Computed values

An O vacancy (charge +1; the missing O was bonded to 2 In and 1 Zn; nearest metals In at 1.9 Å, In at 1.9 Å, Zn at 2.9 Å, Zn at 3.4 Å and Ga at 3.6 Å) in amorphous InGaZnO4 (a-InGaZnO4) was studied in r²SCAN (remark: not checked against measurements; a learned potential made the glass; this form is never the stable one in HSE06), where its standard deviation of the whole ESR pattern from In, Ga and H hyperfine splittings equals 253.6 mT, its standard deviation of the whole ESR pattern from In, Ga and H hyperfine splittings (without the nucleus that adds most) equals 110.2 mT and its participation ratio of the spin (as a share of a cell of about 170 atoms) equals 0.048. An O vacancy (charge +1; the missing O was bonded to 1 In, 1 Ga and 2 Zn; nearest metals Ga at 1.6 Å, Zn at 1.9 Å, Zn at 2.3 Å, In at 2.7 Å and Ga at 3.5 Å) in amorphous oxide with a metal composition of In:Ga:Zn = 1:3:2 was studied in LAK on r2SCAN geometries (remark: not checked against measurements; a learned potential made the glass; this form is never the stable one in HSE06), where its standard deviation of the whole ESR pattern from In, Ga and H hyperfine splittings equals 114.5 mT, its standard deviation of the whole ESR pattern from In, Ga and H hyperfine splittings (without the nucleus that adds most) equals 6.4 mT and its participation ratio of the spin (as a share of a cell of about 170 atoms) equals 0.032.